{"formula": "HfO2", "sg": "Pca21", "case": "Y-on-Hf substitution (Y_Hf), most favourable atomic arrangement for each defect charge", "xc": "r²SCAN", "remark": "not checked against measurements", "defect relaxation volume in charge state -1 at EF = E_VBM [Å3]": 7.4, "V_rel (q = -1, EF = CBM) [Å3]": 5.6, "dE_f/dε_∥ ((001) biaxial strain, tension positive, charge state -1, EF = E_VBM) [meV/%]": -133, "dE^f/dε under [100] uniaxial tension, charge state -1, EF = EV [meV/%]": -18}
{"formula": "A-La2O3", "case": "N-on-O substitution (N_O), most favourable atomic arrangement for each defect charge", "xc": "HSE", "remark": "not checked against measurements", "relaxation volume in charge state 0 [Å3]": 3.3}
{"formula": "Pd2Si", "sg": "P-62m", "case": "F migration by the interstitial mechanism, at the highest saddle for diffusion in three dimensions, F next to 1 Si", "xc": "r²SCAN", "remark": "rough, from a coarse k-mesh", "relaxation volume [Å3]": 20.0}
{"formula": "alpha-quartz SiO2", "case": "Ga-on-Si substitution (Ga_Si), most favourable atomic arrangement for each defect charge", "xc": "HSE", "remark": "not checked against measurements", "defect relaxation volume in charge state +1 at EF = E_VBM [Å3]": 7.7, "V_rel (q = +1, EF = CBM) [Å3]": 24.5}
{"formula": "ordered Hf0.5Zr0.5O2", "sg": "Pc", "case": "H interstitial defect (H_i), ordered alloy, lowest-energy configuration along the migration path", "xc": "r²SCAN", "remark": "a rival form or path lies close; not checked against measurements", "defect relaxation volume in charge state -1 at EF = E_VBM [Å3]": 3.1, "V_rel (q = -1, EF = CBM) [Å3]": 1.0}
{"formula": "Nb", "sg": "Im-3m", "case": "H_i migration, highest-energy TS for 3D migration, H neighbors: 5 Nb", "xc": "r²SCAN", "remark": "rough, from a coarse k-mesh", "relaxation volume [Å3]": 3.2}
{"formula": "Au", "sg": "Fm-3m", "case": "Ru-vacancy pair (Ru_Au–V_Au), most stable configuration on the diffusion path", "xc": "GGA-PBEsol", "remark": "a rival form or path lies close; this method missed its lab check", "relaxation volume [Å3]": -10.5}
{"formula": "InGaZnO4", "sg": "P2/m", "case": "Si-vacancy pair (Si_Ga–V_O), cation-ordered phase, lowest-total-energy configuration at each defect charge", "xc": "DD-r²SCAN", "remark": "not checked against measurements", "defect relaxation volume in charge state +1 at EF = E_VBM [Å3]": -7.6, "V_rel (q = +1, EF = CBM) [Å3]": -3.9, "dE_f/dε_∥ ((001) biaxial strain, tension positive, charge state +1, EF = E_VBM) [meV/%]": 281, "dE^f/dε under [100] uniaxial tension, charge state +1, EF = EV [meV/%]": 72}
{"formula": "fcc Cu", "case": "Pd-vacancy pair (Pd_Cu–V_Cu), most stable configuration on the diffusion path", "xc": "r²SCAN", "remark": "a rival form or path lies close; the same calculation in PBEsol missed its lab check", "relaxation volume [Å3]": -0.1}
{"formula": "4H-SiC", "sg": "P63mc", "case": "N on C's site next to interstitial F, in its lowest form at each charge", "xc": "DD-r²SCAN", "remark": "not checked against measurements", "relaxation volume in charge state 0 [Å3]": 5.8, "slope of the defect formation energy versus biaxial strain in the (001) plane (tensile positive) for charge state 0 [meV/%]": -160, "lowest slope of formation energy vs. tensile strain among defect orientations, uniaxial stress along [100], charge 0 [meV/%]": -68, "strain derivative of the defect formation energy for uniaxial stress along [100] (tensile strain positive), charge state 0, maximum over defect orientations [meV/%]": -61}
{"formula": "2H-AlN", "case": "N vacancy (V_N), most favourable atomic arrangement for each defect charge", "xc": "HSE", "remark": "not checked against measurements", "defect relaxation volume in charge state +1 at EF = E_VBM [Å3]": -0.4, "V_rel (q = +1, EF = CBM) [Å3]": 6.6, "dE_f/dε_∥ ((001) biaxial strain, tension positive, charge state +1, EF = E_VBM) [meV/%]": 103, "dE^f/dε under [100] uniaxial tension, charge state +1, EF = EV [meV/%]": 36}
{"formula": "cubic Sc2O3", "case": "F-H pair (F_O–H_i), most favourable atomic arrangement for each defect charge", "xc": "r²SCAN", "remark": "the pair may not be bound; not checked against measurements", "defect relaxation volume in charge state +2 at EF = E_VBM [Å3]": 4.5, "V_rel (q = +2, EF = CBM) [Å3]": 7.1, "(dE_f/dε_∥)_min over orientations, (001) biaxial strain, tension positive, q = +2, EF = E_VBM [meV/%]": -76, "upper bound over defect orientations of the formation energy change per unit tensile biaxial strain in the (001) plane, charge +2, Fermi level at VBM [meV/%]": -28, "strain derivative of the defect formation energy for uniaxial stress along [110] (tensile strain positive), charge state +2, EF at the VBM, minimum over defect orientations [meV/%]": -43, "formation energy change per unit tensile strain under [110] uniaxial stress, highest value over orientations, q = +2, EF at the valence band maximum [meV/%]": -3}
{"formula": "Al6Re", "sg": "Cmcm", "case": "Al antisite on the Re site (Al_Re)", "xc": "r²SCAN", "defect relaxation volume (112-site supercell) [Å3]": 3.0}
{"formula": "wurtzite GaN", "sg": "P63mc", "case": "Ag on Ga's site, in its lowest form at each charge", "xc": "DD-r²SCAN", "remark": "not checked against measurements", "defect relaxation volume in charge state -2 at EF = E_VBM [Å3]": 9.7, "V_rel (q = -2, EF = CBM) [Å3]": -2.3, "dE_f/dε_∥ ((001) biaxial strain, tension positive, charge state -2, EF = E_VBM) [meV/%]": -133, "dE^f/dε under [100] uniaxial tension, charge state -2, EF = EV [meV/%]": -45}
{"formula": "rock-salt MgO", "case": "P-on-O substitution (P_O), most favourable atomic arrangement for each defect charge", "xc": "HSE", "remark": "not checked against measurements", "defect relaxation volume in charge state +1 at EF = E_VBM [Å3]": 18.8, "V_rel (q = +1, EF = CBM) [Å3]": 29.1}
{"formula": "Ni2Si", "sg": "Pnma", "case": "Ni self-interstitial (Ni_i), two Ni atoms sharing one Ni site, pair axis roughly ∥ ⟨010⟩", "xc": "r²SCAN", "defect relaxation volume (144-site supercell) [Å3]": 17.0, "net atomic charge of interstitial Ni from Bader analysis [e]": -0.71}
{"formula": "beta-Ga2O3", "sg": "C2/m", "case": "S on O's site, in its lowest form at each charge", "xc": "HSE", "remark": "not checked against measurements", "defect relaxation volume in charge state +2 at EF = E_VBM [Å3]": 10.9, "V_rel (q = +2, EF = CBM) [Å3]": 25.7, "dE_f/dε_∥ ((001) biaxial strain, tension positive, charge state +2, EF = E_VBM) [meV/%]": -104, "dE^f/dε under [100] uniaxial tension, charge state +2, EF = EV [meV/%]": 37}
{"formula": "Cu3Al", "sg": "Pmmn", "case": "Cu vacancy (V_Cu), the 2b Cu site, with the a axis shorter than b", "xc": "r²SCAN", "defect relaxation volume (192-site supercell) [Å3]": -3.5, "distance from the vacancy to the nearest Al atom [Å]": 2.49}
{"formula": "zinc-blende GaAs", "sg": "F-43m", "case": "vacancy-H pair (V_As–H_i), most favourable atomic arrangement for each defect charge", "xc": "HSE", "defect relaxation volume in charge state +2 at EF = E_VBM [Å3]": 13.0, "V_rel (q = +2, EF = CBM) [Å3]": 50.8, "dE_f/dε_∥ ((001) biaxial strain, tension positive, charge state +2, EF = E_VBM) [meV/%]": -67, "strain derivative of the defect formation energy for uniaxial stress along [110] (tensile strain positive), charge state +2, EF at the VBM, minimum over defect orientations [meV/%]": -38, "formation energy change per unit tensile strain under [110] uniaxial stress, highest value over orientations, q = +2, EF at the valence band maximum [meV/%]": -28}
{"formula": "Si-I", "case": "Al-Ni pair (Al_Si–Ni_i), most favourable atomic arrangement for each defect charge", "xc": "r²SCAN", "relaxation volume in charge state 0 [Å3]": 10.8, "lower bound over defect orientations of the formation energy change per unit tensile biaxial strain in the (001) plane, defect charge 0 [meV/%]": -99, "biaxial strain coefficient of the defect formation energy ((001) plane, tensile positive), highest value over all orientations, charge state 0 [meV/%]": -48, "lowest slope of formation energy vs. tensile strain among defect orientations, uniaxial stress along [110], charge 0 [meV/%]": -60, "strain derivative of the defect formation energy for uniaxial stress along [110] (tensile strain positive), charge state 0, maximum over defect orientations [meV/%]": 19}
{"formula": "IrSi", "sg": "Pnma", "case": "N_i migration, highest saddle point for 3D diffusion, N coordinated by 1 Si and 1 Ir, host Si displaced from lattice sites", "xc": "r²SCAN", "remark": "rough, from a coarse k-mesh", "relaxation volume [Å3]": 10.0}
{"formula": "NiSi2", "sg": "Fm-3m", "case": "C interstitial defect (C_i)", "xc": "r²SCAN", "remark": "the real crystal may never be dilute in its defects", "defect relaxation volume (192-site supercell) [Å3]": 11.2, "separation between the defect atom and its nearest Si neighbour [Å]": 1.78, "QTAIM charge of the C defect atom [e]": -2.50}
{"formula": "Rh", "sg": "Fm-3m", "case": "In-vacancy pair (In_Rh–V_Rh), most stable configuration on the diffusion path", "xc": "r²SCAN", "remark": "the same calculation in PBEsol missed its lab check", "relaxation volume [Å3]": 0.5}
{"formula": "B2 RuAl", "sg": "Pm-3m", "case": "Cd-on-Ru substitution (Cd_Ru)", "xc": "r²SCAN", "remark": "not checked against measurements", "relaxation volume [Å3]": 6.4, "formation energy sensitivity to equibiaxial tensile strain in the (001) plane, ∂E_form/∂ε [meV/%]": -94, "strain derivative of the defect formation energy under uniaxial tension along [100] [meV/%]": -32}